Calculated properties

* AgO₇SbSe₂ (Cmcm), (1 1 0) surface, outermost layer O, subsurface a half layer of Ag, Se and 3 O: r2SCAN+rVV10 outward shift δz of outer O atoms with respect to mid-slab 0.31 Å
* O₉Te₄ (R3̄), small electron polaron: r2SCAN+rVV10 trapping energy E_trap 0.45 eV, energy level below the conduction band minimum 1.48 eV, distortion energy E_dist 1.03 eV, hopping energy barrier E_hop 0.45 eV
* CuP2O6 (C2/c): r2SCAN meta-GGA energy above the convex hull 0.0 meV/atom, crystal binding energy relative to isolated atoms 5.05 eV atom⁻¹, mass density 3.42 g cm⁻³
* A-lanthana, hydrogen interstitial defect (Hᵢ): r2SCAN meta-GGA metastable (0/1+) thermodynamic transition level above the valence band edge 3.93 eV, metastable (1-/0) thermodynamic transition level above the valence band edge 1.16 eV
* wurtzite aluminum nitride, Liᵢ migration, q=+1: RPA+ on HSE06's orbitals (remark: this method missed its lab check) migration energy along the [0 0 1] direction 1.45 eV
* Nb₃Te₀.₇₅Ga₀.₂₅ (Pm3̄n), statistically disordered mixed crystal: r2SCAN meta-GGA mixing energy -33.6 meV/atom, interaction parameter of mixing Ω_mix -0.716 eV per shared site, mass density 9.03 g cm⁻³, relative volume deviation from Vegard's law 0.0 %
* Tl2Cu2Hf3Se8 (C2/m), (001) surface, ending in Se over Hf and Se: r2SCAN+rVV10 calculated surface band gap 0.79 eV
* Ba₅Hf₄S₁₃ (I4/mmm), (1 0 0) surface, outermost layer Ba₅Hf₄S₁₃, subsurface Ba₅Hf₄S₁₃: r2SCAN+rVV10 surface energy γ 0.68 J/m²
* MoTe2O7 (P21/c), (010) surface, ending in O over O, Te, O and MoO, from the bulk band edges: r2SCAN meta-GGA E_vac − E_VBM 7.97 eV
* diamond-cubic Ge (Fd-3m), S on Ge's site next to Sb on Ge's site: HSE06 hybrid DFT (remark: shallow levels aren't counted) only stable charge state 1 e
* Ag1 I3 O8 (Pnc2, No. 30), Sm substitutional on Ag, 2b site (0.5, 0, 0.03), in equilibrium with the compound's decomposition products: r2SCAN with HSE06 band edges (remark: further charges may be stable) formation energy ΔEf with the Fermi level at the center of the bandgap 2.64 eV
* 2H-indium arsenide, zirconium on the indium site (Zr_In), in the growth that favours it most: r2SCAN+rVV10 with HSE06 band edges formation energy ΔEf with the Fermi level at the center of the bandgap 1.41 eV
* As₄Fe (C222₁), sulfur on the arsenic site (S_As), site 8c at 0.22 0.48 0.7, in the growth that favours it most: r2SCAN with HSE06 band edges formation energy ΔEf with the Fermi level at the center of the bandgap 0.89 eV
* Cd₂H₂O₆S (C2/c), vanadium on the cadmium site, in the growth that favours it most: r2SCAN with HSE06 band edges formation energy ΔEf with the Fermi level at the center of the bandgap 0.87 eV
* SrV2O6 (Pnma), (010) surface, ending in SrV2O6 over SrV2O6, from the bulk band edges: HSE06 hybrid DFT conduction band minimum below the vacuum level 3.60 eV
* pentatungsten trisilicide (W₅Si₃) (I4/mcm), isolated Ge solute atom: r2SCAN meta-GGA (remark: it replaces Si; with a chemical potential of -0.47 eV for the replaced atom) solution energy relative to the elemental solute 0.52 eV